Calculated properties

When NiH (Fm-3m) is calculated with PBEsol, at 300 K with vibrations, the PBEsol volume at 300 K including vibrational effects is 6.39 Å³/atom.

We ran r2SCAN+rVV10 on Cd2NF (I41/amd) and found that its formation energy per atom is -0.72 eV/atom.